Simulation summary

| Crystal | Symmetry | Case | Method | Result |
|---|---|---|---|---|
| C14H42CdN4O16 | C2, monoclinic | - | r2SCAN with spin–orbit coupling | VB spin splitting 0.00 meV; conduction-band spin splitting Δc 0.00 meV |
| Ca12Zn6Al | Im-3, cubic | - | r2SCAN | abs(CQ) for Zn 11.7 MHz; frequency of the uppermost Zn NQR line 3.18 MHz; main component Vzz of the EFG tensor at Al 0.00 ×10²¹ V/m² |
| Tl(HF)2(AsF6)F2 | P21/c | - | r2SCAN+rVV10 | pressure coefficient of the band gap dE_g/dP 59.0 meV/GPa; calculated volume deformation potential of the band gap aV -1.43 eV; calculated slope of the minimum direct gap vs. ln(V/V0) -1.43 eV; bulk modulus 24.3 GPa |
| ZnScGaO4 | Imma, orthorhombic | - | r2SCAN | electron density-of-states effective mass 0.31 m_0; effective density of states in the conduction band at 300 K 4.4e+18 cm^-3; splitting between the lowest and second-lowest conduction bands 1.52 eV; valence-band hole effective mass 2.0 m_0; valence-band density-of-states effective mass 3.9 m_0; hole effective density of states (Nv) at 300 K 2e+20 cm^-3 |
| SrZrNi10 | Pmmm, orthorhombic | - | r2SCAN | average volume of strontium atoms by Bader partitioning 16.0 Å^3; average volume of zirconium atoms by Bader partitioning 13.6 Å^3; average volume of nickel atoms by Bader partitioning 13.0 Å^3 |
| TiTaInC | P-6m2, hexagonal | - | r2SCAN | N(EF) 0.35 per eV per atom |
| CuAuF4 | P-1 | - | r2SCAN | absolute value of the spin moment μS at the Cu site (SOC included) 0.70 Bohr magnetons; absolute value of the spin moment μS at the Au site (SOC included) 0.48 Bohr magnetons |
| BaMgZn2Si2 | P-3m1, trigonal | - | r2SCAN | main component Vzz of the EFG tensor at Si 0.11 ×10²¹ V/m²; Si-site field-gradient asymmetry parameter 0.00 |
| C5H5BrCuIN2 | P21/c | - | r2SCAN+rVV10 | mean Bader charge on copper atoms 0.46 e; mean Bader charge on carbon atoms 0.30 e; mean Bader charge on nitrogen atoms -1.29 e; mean Bader charge on hydrogen atoms 0.23 e; mean Bader charge on iodine atoms -0.46 e; mean Bader charge on bromine atoms -0.08 e |
| Ti3Mn3GeSi2 | P-62m, hexagonal | - | r2SCAN | main component Vzz of the EFG tensor at Ti 0.94 ×10²¹ V/m²; Ti-site field-gradient asymmetry parameter 0.59; abs(CQ) for Ti 5.61 MHz; frequency of the uppermost Ti NQR line 1.16 MHz; main component Vzz of the EFG tensor at Mn 1.51 ×10²¹ V/m²; Mn-site field-gradient asymmetry parameter 0.10 |
| Ca2Ni3SnGe | Pmma, orthorhombic | - | r2SCAN | bulk modulus 77 GPa |
| LiScNiSi | F-43m, cubic | - | r2SCAN | mean Bader charge on lithium atoms 0.82 e; mean Bader charge on scandium atoms 1.42 e; mean Bader charge on nickel atoms -1.08 e; mean Bader charge on silicon atoms -1.17 e |
| MgZr2Ti | P4/mmm | - | r2SCAN | unscreened Drude plasma energy 3.49 eV; unscreened plasma energy (minimum over polarisation directions) 3.03 eV; plasmonic figure of merit −ε′/ε″ at 633 nm 0.20; opaque-surface solar absorptance α_sol 37 %; luminous transmittance T_lum for a 10 nm thin film 17 %; absorptive part ε2 of the interband dielectric function averaged from 800 to 2500 nm 41 |
| Rb2Mn(SO4)F3 | P21/c | - | r2SCAN+U shifted to the HSE06 gap | refractive index for 589 nm light polarised at an angle of 30° to the a-axis 1.52; refractive index n along [010] at λ = 589 nm 1.57; principal refractive index at 589 nm (axis inclined 32° to c) 1.59 |
| Fe2TiGa | Fm-3m | - | r2SCAN | small-sphere absorption in water over the 400–700 nm range 13 μm²/μm³; small-sphere absorption in water over the 700–1350 nm range 5.0 μm²/μm³ |
| Y2ScAgN | P4/mmm, tetragonal | - | r2SCAN | reflectance at 450 nm 38 %; reflectance at 550 nm 43 %; reflectance at 633 nm 34 %; reflectance at 650 nm 33 % |
| Ta4VW5 | P4/mmm, tetragonal | - | r2SCAN | ρλ product along the least favorable axis 9.07 ×10⁻¹⁶ Ω m² |
| AlTiN2 | P4/mmm | - | r2SCAN | Al-3p N(EF) per eV per Al atom 0.002; Ti-3d N(EF) per eV per Ti atom 0.84; N-2p N(EF) per eV per N atom 0.056 |
| CrMnNiGa | F-43m, cubic | - | r2SCAN with spin–orbit coupling | spin magnetization 0.34 T |
| Hf3FeIr2 | Cmmm, orthorhombic | - | r2SCAN | site-resolved magnetic moment (Fe) 1.83 Bohr magnetons |
| KNiUTe3 | Cmcm | - | r2SCAN+rVV10 | formation energy -0.9 eV/atom |
| Tl3OAt | P6_3/mmc, hexagonal | - | r2SCAN+rVV10 | effective mass of holes in the a–b plane 0.33 m_0; mh* along c 0.64 m_0 |
| Rb5NbS4Cl2 | Amm2, orthorhombic | - | r2SCAN+rVV10 shifted to the HSE06 gap | RI at 589 nm (along a) 1.91; refractive index n along [010] at λ = 589 nm 1.91; RI at 589 nm (along c) 1.92 |
| FeZnAl2 | P4/mmm, tetragonal | - | r2SCAN | main component Vzz of the EFG tensor at Al 0.28 ×10²¹ V/m²; Al-site field-gradient asymmetry parameter 0.00; abs(CQ) for Al 0.987 MHz; frequency of the uppermost Al NQR line 0.296 MHz |
| TiI2Cl | Cmcm, orthorhombic | - | r2SCAN+U+rVV10 shifted to the HSE06 gap | RI at 589 nm (along a) 2.46; refractive index n along [010] at λ = 589 nm 2.23; RI at 589 nm (along c) 2.57 |
| YPtSi | I4_1md, tetragonal | - | r2SCAN | N(EF) with SOC 0.53 per eV per atom; spin-orbit-corrected cohesive energy E_coh 5.90 eV/atom |
| Fr2KYbCl6 | Fm-3m, cubic | - | r2SCAN+rVV10 | site-resolved magnetic moment (Yb) 0.90 Bohr magnetons |
| CsRu2As2 | I4/mmm | - | r2SCAN | main component Vzz of the EFG tensor at Cs -10.6 ×10²¹ V/m²; Cs-site field-gradient asymmetry parameter 0.00; abs(CQ) for Cs 0.878 MHz; frequency of the uppermost Cs NQR line 0.188 MHz; main component Vzz of the EFG tensor at Ru 3.57 ×10²¹ V/m²; Ru-site field-gradient asymmetry parameter 0.00 |
| Y2BiIrO8 | Cmmm, orthorhombic | - | r2SCAN | formation energy -2.1 eV/atom |
| InZrTe2 | P-3m1, trigonal | - | r2SCAN+rVV10 | unscreened Drude plasma energy 3.65 eV; unscreened plasma energy (minimum over polarisation directions) 2.82 eV; position of the lowest plasmon resonance 15.37 eV; opaque-surface solar absorptance α_sol 57 %; luminous transmittance T_lum for a 10 nm thin film 49 %; spectral width of the hyperbolic regime 0.00 eV |
| Sc2Ru5SnB2 | P4/mbm | - | r2SCAN | Sc-3d N(EF) per eV per Sc atom 0.40; Ru-4d N(EF) per eV per Ru atom 1.20; Sn-5s N(EF) per eV per Sn atom 0.013; Sn-5p N(EF) per eV per Sn atom 0.19; B-2p N(EF) per eV per B atom 0.19 |
| YbSnF6 | R-3, rhombohedral | 119Sn Mössbauer spectrum | r2SCAN | Sn Mössbauer isomer shift with respect to CaSnO3 or SnO2 0.46 mm/s; QS(Sn) 0.02 mm/s; main component Vzz of the EFG tensor at Sn -0.21 ×10²¹ V/m²; Sn-site field-gradient asymmetry parameter 0.03 |